{"compound": "wurtzite AlN with 16.7% Zn and 16.7% Ge on the cation sublattice", "system": "fully relaxed, one Al32Zn8Ge8N48 SQS, uniform switching through the layered hexagonal (P6_3/mmc) structure", "method": "HSE06 on r2SCAN+rVV10 geometries", "remark": "not checked against measurements", "barrier height for polarization switching [meV per formula unit]": 333.6}
{"compound": "wurtzite ZnO with La on 4.17% of the cation sites and compensating vacancies on 2.08% of the cation sites", "system": "stress-free, one quasi-random Zn45La2O48 cell, uniform polarization reversal through the layered hexagonal structure", "method": "HSE06 on r2SCAN+rVV10 geometries", "remark": "not checked against measurements", "barrier height for polarization switching [meV per formula unit]": 138.2}
{"compound": "wurtzite GaN with 25% Be and 25% Ge on the cation sublattice", "system": "0 GPa, one Ga24Be12Ge12N48 quasirandom supercell, lowest of the unconstrained ferroelectric switching paths found, 48 formula units", "method": "HSE06 on r2SCAN+rVV10 geometries", "remark": "not checked against measurements", "barrier height for polarization switching [meV per formula unit]": 93.8}
{"compound": "wurtzite Al0.67Sc0.33N with 8.33% Zn and 8.33% Ti on the cation sublattice", "system": "fully relaxed, one Al24Sc16Ti4Zn4N48 SQS, uniform switching through the layered hexagonal (P6_3/mmc) structure", "method": "r2SCAN+rVV10", "remark": "not checked against measurements", "barrier height for polarization switching [meV per formula unit]": 46.7, "E_reversed − E_initial (dopants fixed in place) [meV per formula unit]": 10.7, "spontaneous polarisation along c, taken as half the switched charge [μC cm⁻²]": 102.2}
{"compound": "polar orthorhombic (Pca21) HfO2 with Ti on 12.5% of the cation sites", "system": "(111) film at 0% biaxial strain, one quasi-random Hf28Ti4O64 cell, uniform polarization reversal through the tetragonal structure", "method": "HSE06 on r2SCAN+rVV10 geometries", "remark": "not checked against measurements; the tetragonal structure is distorted", "barrier height for polarization switching [meV per formula unit]": 50.4}
{"compound": "wurtzite AlN with 16.7% Mg and 16.7% Hf on the cation sublattice", "system": "(0001) film, +3% biaxial strain, Al32Mg8Hf8N48 SQS cell, homogeneous polarization switching via the h-BN-like structure", "method": "r2SCAN", "remark": "not checked against measurements", "barrier height for polarization switching [meV per formula unit]": 94.0, "E_reversed − E_initial (dopants fixed in place) [meV per formula unit]": -5.7, "spontaneous polarisation along c, taken as half the switched charge [μC cm⁻²]": 96.4}
{"compound": "polar orthorhombic (Pca21) HfO2 with Ti on 6.25% of the cation sites", "system": "(001) film at 0% biaxial strain, one quasi-random Hf30Ti2O64 cell, uniform polarization reversal with the polar and spacer layers swapping roles", "method": "HSE06 on r2SCAN+rVV10 geometries", "remark": "not checked against measurements; may be too low, as this method's own top may lie elsewhere", "barrier height for polarization switching [meV per formula unit]": 32.5}
{"compound": "polar orthorhombic (Pca21) Hf0.5Zr0.5O2 with Sr on 3.12% of the cation sites and compensating vacancies on 1.56% of the O sites", "system": "(111) film at +3% biaxial strain, one quasi-random Zr16Hf15SrO63 cell, lowest unconstrained path found for polarization reversal in 32 formula units", "method": "r2SCAN", "remark": "not checked against measurements; the saddle is unconfirmed", "barrier height for polarization switching [meV per formula unit]": 9.0}